Calculated properties

crystal; space group; functional; remark; ΔE_mix vs. I4/mmm PdCuAu6 and I4/mmm PdCuAg6 [meV/atom]
monoclinic intermetallic PdCuAg3Au3; C2, #5; MS1; doubtful: it includes the strain energy of another functional's geometry; -38.63
monoclinic intermetallic PdCuAgAu5; C2/c, #15; DFT-r2SCAN; -; -16.71